Simulation summary

We ran r2SCAN on the (001) surface plane of WIr2Al8 (space group Immm, #71) (16.5 Å film) and found that its average DOS within approximately ±0.2 eV of the Fermi level is 0.334 states/eV per atom.

We ran PBEsol on the (110) surface plane of NiB (nickel monoboride) (space group Pnma, #62) (7.8 Å film) and found that its surface energy is 2.28 J/m².

When Zr2TiRuN4 (space group P21/m) is calculated with PBEsol, the min. optical phonon freq. at Γ (imag. as negative) is 105.1 cm^-1.

We ran LDA on the (110) surface plane of Ba2Ti3Se8 (space group C2/m, #12) (19.8 Å film) and found that its E_vac − E_CBM is 4.09 eV.